DFT results

Compound, Symmetry, Functional, Atomic volume [A^3/atom]
InSi2Sb, P21, r2SCAN+rVV10, 27.7